Calculated properties

compound & space group & functional & remark & mean atomic volume [Å³/atom] \\
\hline
NaH3ZnO3 & P4_2bc & r²SCAN & - & 9.5 \\
Cd3HgBeSTe4 & Pm & r²SCAN & - & 30.7 \\
Hf2N2O & I4/mmm & HSE06 & - & 17.1 \\
RuCoAl2 & Cmmm & HSE06 & - & 12.2 \\
Ca6CuPd2Au3 & Cmmm & LDA & - & 21.0 \\
PdAsO4 & I41md & GGA-PBEsol & - & 10.5 \\
HfAg4 & I4/mmm & GGA-PBEsol & doubtful: it relaxed to a cell whose proportions differ from the given one's by over 8% & 17.5 \\
Eu2Ti2O5 & P4/mmm & MACE-MPA-0 (machine-learned potential) & - & 13.2 \\